Simulation summary

[DFT (PBE)] GaIn3As4 (space group P-43m), under uniaxial strain of +1.6% in the [111] direction, other dimensions fixed: mean nearest-neighbour distance = 2.593 angstrom, minimum first-shell distance around In = 2.679 angstrom, d_max from In to its first coordination shell = 2.693 angstrom
[DFT (PBEsol)] SnSiO3, atomically thin sheet: mean nearest-neighbour distance = 1.854 angstrom, vertical height h between the lowest and highest atoms = 4.380 angstrom, length of lattice vector a = 4.720 angstrom, avg. NN distance at the Si site (6 neighbors) = 1.785 angstrom
[DFT (PBEsol)] cubic perovskite PbSnO3 (space group Pm-3m), on the lattice of CaSnO3: mean nearest-neighbour distance = 2.178 angstrom, avg. NN distance at the Pb site (12 neighbors) = 2.845 angstrom
[DFT (PBE)] Mg4SiGe (space group R-3m), +1.6% (0001) biaxial strain, out-of-plane dimension fixed: mean nearest-neighbour distance = 2.767 angstrom, minimum first-shell distance around Ge = 2.778 angstrom, d_max from Ge to its first coordination shell = 2.807 angstrom
[DFT (PBE)] Fe2AsI, atomically thin sheet, in-plane uniaxial ε = -0.5%, ⊥ shortest lattice translation: mean nearest-neighbour distance = 2.512 angstrom, vertical height h between the lowest and highest atoms = 3.678 angstrom, minimum first-shell distance around I = 2.754 angstrom, d_max from I to its first coordination shell = 2.754 angstrom, transverse in-plane strain ε_trans = 0.252 %
[DFT (PBE)] NbZrCSi (space group R3m), lattice fixed to that of TiNbCSi: mean nearest-neighbour distance = 2.296 angstrom, avg. NN distance at the Zr site (3 neighbors) = 2.221 angstrom
[DFT (PBE)] Pt2Co3W5 (space group P4/mmm), shear strain of +3% between the [001] and [100] directions: mean nearest-neighbour distance = 2.626 angstrom, minimum first-shell distance around Co = 2.580 angstrom, d_max from Co to its first coordination shell = 2.713 angstrom
[DFT (PBEsol)] ZrVCN (space group P3m1), lattice fixed to that of VNbCN: mean nearest-neighbour distance = 2.105 angstrom, avg. NN distance at the Zr site (6 neighbors) = 2.253 angstrom